## α-cristobalite SiO2(101) with a single-silanol density of 4.9 nm⁻², band of the antisymmetric O-H stretch of hydrogen-bonded OH2 bonded to La (one mode per cell) at the reacting site before the step La-O-H* + HfCl4 → La-O-HfCl3* + HCl (earlier: LaCp3 binds at O-H and loses Cp as CpH, then H2O replaces the grafted group's Cp with OH, releasing CpH (twice)), cell area 1.6 nm²
rev-vdW-DF2 results
remark: not checked against measurements; other bonds also changed, which the equation doesn't show
surface-normal component of the infrared intensity per cell: 5.0 km/mol